Relaxed structures from a DFT study of Ag on Si's site in SiC (F-43m); 3C polytype

They can include metastable forms, forms that only their symmetry keeps from distorting, and reference structures, such as a clean host or a free molecule. Many lattices were held, and may come from another functional. Learned potentials proposed many of the starting structures, and made any amorphous part.

A supercell with the defect (1 Ag, 108 C and 107 Si atoms, charge +1, net moment 2 μB), relaxed in HSE06:
216
Lattice="0 13.0701 0 -13.0701 0 0 0 0 13.0701" pbc="T T T"
Si -8.705 0.001 0.001
Ag -0.011 0.013 0.011
Si -6.534 2.18 -0.001
Si -2.205 2.203 0.01
Si -4.366 4.366 0.003
Si -10.89 6.534 0
Si -6.535 6.535 0.001
Si -2.179 6.534 -0.001
Si -8.704 8.704 0.009
Si -0.001 8.707 0.001
Si -10.863 10.865 0.039
Si -6.534 10.89 0.001
C -7.623 1.09 1.09
C -3.27 1.088 1.09
C -9.776 3.292 1.093
C -5.447 3.269 1.09
C -1.089 3.267 1.089
C -11.98 5.445 1.089
C -3.268 5.446 1.09
C -7.618 5.451 1.091
C -9.801 7.622 1.092
C -5.451 7.618 1.092
C -1.09 7.624 1.09
C -11.98 9.795 1.097
C -7.621 9.8 1.092
C -3.293 9.777 1.094
C -9.791 11.979 1.098
C -5.445 11.98 1.09
C -11.813 1.222 1.226
C -1.231 11.817 1.23
Si -6.534 -0.001 2.18
Si -2.208 0.009 2.208
Si -8.704 2.183 2.183
Si -4.362 2.182 2.183
Si -0.01 2.202 2.205
Si -10.884 4.365 2.18
Si -6.534 4.359 2.181
Si -2.182 4.36 2.182
Si -8.71 6.535 2.182
Si -4.359 6.533 2.181
Si 0.001 6.534 2.18
Si -10.886 8.704 2.188
Si -6.534 8.709 2.183
Si -2.183 8.704 2.183
Si -13.061 10.857 2.216
Si -8.702 10.885 2.188
Si -4.366 10.884 2.181
Si -10.853 13.057 2.218
C -9.776 1.094 3.293
C -5.447 1.089 3.27
C -1.09 1.088 3.27
C -11.97 3.282 3.283
C -7.62 3.271 3.271
C -3.268 3.267 3.268
C -9.799 5.449 3.271
C -5.445 5.446 3.269
C -1.09 5.446 3.268
C -11.98 7.62 3.271
C -7.624 7.624 3.27
C -3.27 7.62 3.271
C -9.8 9.8 3.271
C -5.449 9.798 3.272
C -1.094 9.777 3.293
C -11.977 11.976 3.274
C -7.619 11.979 3.272
C -3.287 11.971 3.287
Si -4.368 0.003 4.368
Si -10.884 2.18 4.365
Si -6.533 2.181 4.359
Si -2.182 2.182 4.362
Si -8.71 4.359 4.359
Si -4.358 4.359 4.359
Si -0.003 4.366 4.365
Si -10.888 6.535 4.36
Si -6.535 6.534 4.359
Si -2.181 6.533 4.359
Si -13.068 8.699 4.371
Si -8.71 8.71 4.361
Si -4.359 8.71 4.359
Si -10.886 10.886 4.366
Si -6.535 10.888 4.36
Si -2.181 10.884 4.366
Si -13.068 13.068 4.361
Si -8.698 13.067 4.371
C -11.98 1.09 5.445
C -3.269 1.089 5.447
C -9.798 3.272 5.449
C -5.445 3.269 5.445
C -1.09 3.269 5.446
C -11.978 5.45 5.449
C -7.624 5.447 5.447
C -3.269 5.446 5.445
C -9.801 7.625 5.448
C -5.447 7.623 5.447
C -11.98 9.799 5.449
C -7.624 9.801 5.448
C -3.272 9.798 5.449
C -9.799 11.979 5.45
C -1.09 11.98 5.445
C -7.618 1.091 5.452
C -1.092 7.618 5.451
C -5.45 11.977 5.451
Si -10.89 0.001 6.534
Si -6.535 0.002 6.535
Si -2.18 -0.001 6.534
Si -8.709 2.182 6.534
Si -4.359 2.181 6.533
Si 0.001 2.18 6.534
Si -10.888 4.36 6.535
Si -6.535 4.359 6.535
Si -2.181 4.359 6.534
Si -8.712 6.536 6.536
Si -4.359 6.534 6.535
Si -0.001 6.535 6.535
Si -10.89 8.712 6.536
Si -6.536 8.711 6.536
Si -2.182 8.709 6.534
Si -8.712 10.89 6.536
Si -4.36 10.888 6.535
Si -0.001 10.89 6.534
C -9.8 1.092 7.621
C -5.451 1.091 7.617
C -1.09 1.09 7.623
C -11.979 3.272 7.62
C -7.624 3.27 7.623
C -3.27 3.271 7.62
C -9.801 5.448 7.625
C -5.447 5.447 7.623
C -1.091 5.452 7.618
C -11.979 7.624 7.624
C -7.625 7.625 7.625
C -3.27 7.624 7.624
C -9.801 9.802 7.625
C -5.448 9.801 7.624
C -1.092 9.8 7.621
C -11.981 11.981 7.624
C -7.623 11.979 7.623
C -3.272 11.979 7.619
Si -8.702 0.009 8.703
Si -0.001 0.001 8.706
Si -10.885 2.188 8.702
Si -6.534 2.182 8.709
Si -2.183 2.183 8.704
Si -13.067 4.371 8.699
Si -8.71 4.361 8.71
Si -4.359 4.359 8.71
Si -10.89 6.536 8.713
Si -6.536 6.536 8.712
Si -2.182 6.535 8.71
Si -8.713 8.713 8.713
Si -4.361 8.71 8.71
Si -0.009 8.705 8.704
Si -10.892 10.893 8.706
Si -6.536 10.89 8.712
Si -2.188 10.885 8.702
Si -4.371 13.067 8.698
C -11.979 1.096 9.792
C -7.621 1.092 9.8
C -3.293 1.094 9.775
C -9.8 3.271 9.8
C -5.449 3.272 9.798
C -1.093 3.292 9.776
C -11.979 5.449 9.8
C -7.625 5.448 9.801
C -3.271 5.449 9.799
C -9.802 7.626 9.802
C -5.448 7.625 9.801
C -1.092 7.622 9.801
C -11.976 9.793 9.792
C -7.625 9.802 9.801
C -3.271 9.8 9.8
C -9.789 11.977 9.789
C -5.45 11.979 9.799
C -1.098 11.98 9.792
Si -10.86 0.039 10.861
Si -6.534 0.001 10.89
Si -13.059 2.214 10.854
Si -8.702 2.188 10.885
Si -4.366 2.18 10.884
Si -10.887 4.364 10.886
Si -6.535 4.36 10.888
Si -2.18 4.365 10.884
Si -8.712 6.536 10.89
Si -4.36 6.535 10.888
Si 0 6.534 10.89
Si -10.893 8.707 10.893
Si -6.536 8.712 10.89
Si -2.188 8.704 10.886
Si -8.706 10.893 10.892
Si -4.366 10.886 10.886
Si -0.038 10.866 10.864
Si -2.218 13.057 10.853
C -1.227 1.223 11.813
C -11.85 11.856 11.851
C -9.792 1.096 11.979
C -5.445 1.09 11.98
C -11.977 3.271 11.977
C -7.62 3.272 11.979
C -3.283 3.283 11.97
C -9.8 5.449 11.98
C -5.449 5.45 11.978
C -1.089 5.445 11.98
C -11.981 7.625 11.982
C -7.624 7.624 11.979
C -3.271 7.62 11.98
C -9.792 9.793 11.976
C -5.449 9.799 11.98
C -1.097 9.795 11.981
C -7.624 11.981 11.981
C -3.274 11.976 11.977
Si -10.854 2.214 13.058
Si -13.068 4.36 13.068
Si -8.699 4.371 13.067
Si -4.371 8.699 13.068
Si -2.217 10.857 13.061
Si -4.362 13.068 13.068
